Computed values

| Compound | Symmetry | Case | Functional | Remark | Result |
|---|---|---|---|---|---|
| initially bare (100)-oriented MgO after a surface uptake of 2.8 × 10¹⁴ HF/cm² | - | 1.41 nm² supercell | r2SCAN+rVV10 | a rebuilt layer, which a real surface needn't reach; from a provisional projection | mean ICOHP of the intact back bonds to O before the modification (lifted surface Mg bonded to 4 F of the added atoms) -1.41 eV; mean ICOHP of the intact back bonds to O after the modification (lifted surface Mg bonded to 4 F of the added atoms) -1.65 eV |
| Mo(NMe2)4 adsorbed on β-Si3N4(0001) with 6.0 F and 6.0 NH per nm² | - | non-dissociative adsorption, θ = 0.67 nm⁻² | r2SCAN+rVV10 | - | net Bader charge on the adsorbate 0.05 e; vacuum level shift on adsorption -0.13 eV |
| amorphous-phase InGaZnO4 | - | O atom (neighbours Ga at 1.83 Å (which has 4 O), Zn at 1.98 Å (5 O), In at 2.04 Å (5 O)), quenched, defect-free, sample ID 3 | LAK ΔSCF on r2SCAN geometries | not checked against measurements; a learned potential made the glass | core-level O 1s binding-energy shift (relative to its element's mean in the defect-free film) -0.02 eV |
| oxygen vacancy with incorporated hydrogen near the interface between amorphous Al2O3 and the amorphous InGaZnO4 beneath it | - | 1.4 Å deep in a-Al2O3, measured from interface 2 | DFT-HSE06 | one site in one model; a nearby site is lower; a lower state of another sort isn't counted; a lower structure may be missing; the passivant doesn't stay bonded at the defect; includes a wider rearrangement of the stack; its depth differs with its charge; not checked against measurements | passivation reaction energy (negative if exothermic) exchanging atoms with H2 molecules (Fermi level at mid-gap of amorphous InGaZnO4) -1.48 eV |
| Al in place of Hf at the 180° domain wall on (100) in polar orthorhombic (Pca21) Hf0.5Zr0.5O2 | - | with the tetragonal pattern reversed and the polar layers in register, cations ordered in planes that alternate along c, charge -1, defect at (0, 0, 0) of the non-polar parent's cell, one defect per 51 Å² of wall, wall moving with oxygen crossing the cation plane | HSE06 on r2SCAN+rVV10 geometries | not checked against measurements | barrier for the same area of wall without the defect 0.106 eV |
| clean (-111) facet of m-ZrO2 | - | top Zr atom (originally bonded to 6 O) carrying 2 acac (the surface has 2 H on its O atoms), 1.33 nm² supercell | r2SCAN+rVV10 | a state may be metastable; crowded by its periodic images | Bader charge of the Zr atom 2.72 e; total Bader charge of the ligands -1.43 e; outward displacement of the Zr atom 0.06 Å; length of the Zr atom's shortest bond to the surface 2.06 Å; number of the Zr atom's remaining bonds to the surface 5 |
| an extra La atom in amorphous SiBCN with 8% H | - | charge +1, Fermi level at mid-gap, mean over cells' lowest sites | r2SCAN+rVV10 on r2SCAN geometries | not checked against measurements; the glass is a bond-switching model; the guest binds to a flaw of the glass in some cells; the glass settled further in some cells | solution energy (against bulk La) -3.61 eV; solution energy (against a free La atom) -7.83 eV |
| a-InGaZnO (In:Ga:Zn = 2:1:2) | - | O atom (bonded to 2 In and 1 Zn; to 3 In and 1 Zn without the defect; 2.40 Å from the defect) at an O vacancy holding one H (charge -1; as H on metal; the missing O was bonded to 3 In and 1 Ga; nearest metals Ga at 1.6 Å, In at 2.2 Å, In at 2.4 Å, In at 2.5 Å and Ga at 3.4 Å) | LAK on r2SCAN geometries | such values missed their lab check; a learned potential made the glass; it may ionize in a larger cell; metals trap two of the electrons, and in HSE06 such forms are almost never as stable as charge +1; includes a lasting rearrangement of the glass | quadrupole coupling C_Q of ¹⁷O 4.59 MHz |
| hydrolytic cleavage of Si(OSiH3)2(CH3)-OSiH3 (model cluster for low-k SiOCH) at its Si–O bond with the aid of H2SO4 in aqueous medium | - | microsolvated by 3 additional H2O, c(preassociated etchant) = 1 mol/L, competing associative path, not the lowest path found | ωB97M-V/SMD//B3LYP-D4 | this method missed its lab check | Gibbs energy barrier at 25 °C (largest rise from the reactants or any minimum reached first) 92.0 kJ/mol |
| TaRuSi | Ima2, #46 | geometry optimized at the r²SCAN level, axis convention c < a < b | PBEsol + Boltzmann transport with a constant mean free path | not checked against measurements | transverse orbital magnetoresistance Δρ/ρ (averaged over three axes, with field times mean free path at 100 T nm) 3.0 %; transverse orbital magnetoresistance Δρ/ρ (averaged over three axes, with field times mean free path at 1000 T nm) 100 %; longitudinal orbital magnetoresistance Δρ/ρ (averaged over three axes, with field times mean free path at 100 T nm) 0.94 %; longitudinal orbital magnetoresistance Δρ/ρ (averaged over three axes, with field times mean free path at 1000 T nm) 19 % |
| C-type yttrium oxide | - | Al-on-Y substitution (Al_Y), lowest formation energy configuration for each q | DFT-r2SCAN | the supercell may bias an open shell's anisotropy; not checked against measurements | lowest principal value of the elastic dipole (positive if it expands the crystal) (charge +1, Fermi level at the valence band top) -12.7 eV; middle principal value of the elastic dipole (positive if it expands the crystal) (charge +1, Fermi level at the valence band top) -11.7 eV; highest principal value of the elastic dipole (positive if it expands the crystal) (charge +1, Fermi level at the valence band top) -8.3 eV |
| amorphous In-Ga-Zn oxide (In:Ga:Zn = 1:1:4) | - | hydroxyl's H at interstitial H (charge +1) | DFT-r2SCAN | such values missed their lab check, which had only other elements; a learned potential made the glass; some sites include a lasting rearrangement of the glass | size of the quadrupole coupling C_Q of ²H (mean over 15 sites) 0.226 MHz; size of the quadrupole coupling C_Q of ²H (lowest of 15 sites) 0.165 MHz; size of the quadrupole coupling C_Q of ²H (highest of 15 sites) 0.297 MHz; scatter (1σ) of the size of the quadrupole coupling C_Q of ²H (over 15 sites) 0.038 MHz; size of the quadrupole coupling C_Q of ²H (mean over the 3 sites where its O is bonded to 1 Ga and 2 Zn) 0.204 MHz; size of the quadrupole coupling C_Q of ²H (mean over the 4 sites where its O is bonded to 1 In and 2 Zn) 0.226 MHz |